DFT results

crystal; space group; case; method; remark; result
2H-AlN; -; C_N–V_Al complex, charge -1, spin 1/2, about Cs symmetry, nucleus: N with 3 Al at 1.80 to 1.83 Å, 3.44 Å from the atom with the most spin, mean of 2 alike; PBEsol on HSE06 geometries; this charge is never the stable one; "isotropic ¹⁴N hyperfine coupling a 4.10 MHz; axial ¹⁴N hyperfine coupling b (A∥ = a + 2b) 4.43 MHz; quadrupole coupling eQVzz/h of ¹⁴N 1.09 MHz; net spin on the atom (in its Voronoi cell) 0.097 electrons"
β-Si₃N₄; P6₃/m, hexagonal; Hᵢ defect, charge 0, spin 1/2, about C3h symmetry, nucleus: N with 3 Si at 1.74 Å, 2.44 Å from the atom with the most spin, mean of 3 alike; PBEsol on HSE06 geometries; this charge is never the stable one; "isotropic ¹⁴N hyperfine coupling a 4.04 MHz; axial ¹⁴N hyperfine coupling b (A∥ = a + 2b) 2.85 MHz; quadrupole coupling eQVzz/h of ¹⁴N -2.11 MHz; net spin on the atom (in its Voronoi cell) 0.049 electrons"
Si2N2O; Cmc21; vacancy of N next to a vacancy of Si, charge +1, spin 1, about C1 symmetry, nucleus: N with 1 N at 1.40 Å and 2 Si at 1.82 to 1.95 Å, 5.05 Å from the atom with the most spin; PBEsol on HSE06 geometries; -; "isotropic ¹⁴N hyperfine coupling a 6.03 MHz; axial ¹⁴N hyperfine coupling b (A∥ = a + 2b) 10.8 MHz; net spin on the atom (in its Voronoi cell) 0.423 electrons"
h-BN; P6₃/mmc, hexagonal; V_B defect, at the measured lattice, charge -2, spin 1/2, about Cs symmetry, nucleus: N with 2 B at 1.39 to 1.40 Å, with the most spin, mean of 2 alike; DD-PBE0 on HSE06 geometries; -; "isotropic ¹⁴N hyperfine coupling a 101 MHz; axial ¹⁴N hyperfine coupling b (A∥ = a + 2b) 22.1 MHz; net spin on the atom (in its Voronoi cell) 0.447 electrons"
wurtzite GaN; P63mc; Si on N's site, charge 0, spin 1/2, about C1 symmetry, nucleus: N with 4 Ga at 1.93 to 1.97 Å, 3.26 Å from the atom with the most spin; HSE; -; "isotropic ¹⁴N hyperfine coupling a 11.9 MHz; axial ¹⁴N hyperfine coupling b (A∥ = a + 2b) 3.86 MHz; quadrupole coupling eQVzz/h of ¹⁴N 0.34 MHz; field-gradient asymmetry η 0.27; net spin on the atom (in its Voronoi cell) 0.073 electrons; net s spin on the atom (in its PAW sphere) 0.005 electrons"
alpha-quartz SiO2; P3221; C on O's site next to N on O's site, charge 0, spin 1/2, about C1 symmetry, nucleus: N with 1 C at 1.45 Å and 2 Si at 1.75 to 1.76 Å, part of the defect, 1.45 Å from the atom with the most spin; HSE; -; "isotropic ¹⁴N hyperfine coupling a 4.95 MHz; axial ¹⁴N hyperfine coupling b (A∥ = a + 2b) 9.58 MHz; quadrupole coupling eQVzz/h of ¹⁴N 3.03 MHz; field-gradient asymmetry η 0.85; net spin on the atom (in its Voronoi cell) 0.174 electrons; net s spin on the atom (in its PAW sphere) 0.004 electrons"
c-In₂O₃; -; N_O–Si_In complex, charge +3, spin 1/2, on the In site with 6 O at a mean 2.19 Å, about C1 symmetry, nucleus: N with 1 O at 1.36 Å and 1 Si at 1.79 Å, part of the defect and with the most spin; DD-PBE0 on HSE06 geometries; -; "isotropic ¹⁴N hyperfine coupling a 31.5 MHz; axial ¹⁴N hyperfine coupling b (A∥ = a + 2b) 37.2 MHz; quadrupole coupling eQVzz/h of ¹⁴N -5.16 MHz; net spin on the atom (in its Voronoi cell) 0.717 electrons"
rutile SnO₂; P4₂/mnm, tetragonal; N_O–V_O complex, charge +2, spin 1/2, about C2v symmetry, nucleus: N with 3 Sn at 2.07 to 2.25 Å, part of the defect and with the most spin; PBEsol on HSE06 geometries; -; "isotropic ¹⁴N hyperfine coupling a 23.6 MHz; axial ¹⁴N hyperfine coupling b (A∥ = a + 2b) 37.3 MHz; quadrupole coupling eQVzz/h of ¹⁴N 2.50 MHz; net spin on the atom (in its Voronoi cell) 0.837 electrons"